compound; space group; case; functional; mean outward displacement of first-shell atoms from the defect site [Å]; maximum displacement of a host atom from its unrelaxed position [Å]
trigonal CdZnSSe; P3m1, No. 156; neutral V_Se (next to 3 Cd and 1 Zn), 32 atoms per supercell; PBE; -0.291; 0.554
WMoS3Te; P3m1; neutral Te-on-Mo antisite (next to 3 S and 3 Te), 36-atom cell; PBE+D3(BJ); 0.226; 0.348
trigonal WMo3S4Se4; P3m1, No. 156; neutral V_S (site 2 of 4), 36 atoms per supercell; r2SCAN+D3(BJ); 0.008; 0.098
R8 germanium; R-3, No. 148; neutral V_Ge (site 1 of 2), 32 atoms per supercell; PBE; -0.036; 0.739
trigonal Cd3SSeTe; P3m1, No. 156; neutral V_Cd (next to 3 S and 1 Se), 24 atoms per supercell; r²SCAN; -0.034; 0.223
hexagonal WMo2C3; P-6m2, No. 187; neutral V_Mo, 24 atoms per supercell; PBEsol; 0.087; 0.094
TaNbTe4; P-6m2; neutral Te vacancy (next to 3 Ta), 24-atom cell; PBE+D3(BJ); -0.224; 0.269
InGa5N6; P3m1; neutral Ga vacancy (site 2 of 5), 36-atom cell; r²SCAN; 0.294; 0.326
cubic Ga4P3N; P-43m, No. 215; neutral Ga_P, 32 atoms per supercell; PBE; 0.068; 0.213
Na2SeO4; Fddd; neutral Se vacancy, 28-atom cell; PBE; -0.372; 0.373
trigonal NbMoSSe3; P3m1, No. 156; neutral V_S, 24 atoms per supercell; rev-vdW-DF2; 0.173; 0.310
Sr2HfZrO6; P4/mbm; neutral Hf vacancy, 40-atom cell; PBE; 0.080; 0.221
triclinic Bi4S3Te3; P1, No. 1; neutral V_S (site 2 of 3), 30 atoms per supercell; PBE+D3(BJ); -0.053; 0.416
LiAlSn2O6; R3; neutral Sn vacancy (site 1 of 2), 40-atom cell; PBEsol; 0.189; 0.574
monoclinic WMo3S3Te5; Cm, No. 8; neutral V_Mo (site 1 of 3), 24 atoms per supercell; r2SCAN+rVV10; -0.008; 0.447
trigonal Pb2CdS2Se; P3m1, No. 156; neutral V_S (next to 3 Cd and 3 Pb), 24 atoms per supercell; PBE; 0.005; 0.195
B1 silver bromide; -; neutral V_Ag, 32 atoms per supercell; PBE; 0.106; 0.106
alpha-germanium nitride; -; neutral V_N (site 3 of 4), 28 atoms per supercell; r²SCAN; -0.097; 0.200
tetragonal ZrTiN2; P4/mmm, No. 123; neutral V_Zr, 32 atoms per supercell; PBE; 0.011; 0.119
cubic Hf3GeO8; P-43m, No. 215; neutral V_Hf, 24 atoms per supercell; PBE; 0.149; 0.215
Mn2CoCuSb2; R3m; neutral Mn vacancy (4-fold site), 24-atom cell; PBE; 0.000; 0.108
orthorhombic GaB5As6; Pmm2, No. 25; neutral B_As (site 3 of 4), 24 atoms per supercell; r²SCAN; -0.232; 0.256
orthorhombic Y3Sc5N8; Pmm2, No. 25; neutral V_N (site 1 of 6), 32 atoms per supercell; PBEsol; 0.068; 0.099
triclinic Ge2Sb4SeTe7; P1, No. 1; neutral V_Te (site 5 of 7), 28 atoms per supercell; r2SCAN+rVV10; -0.167; 0.382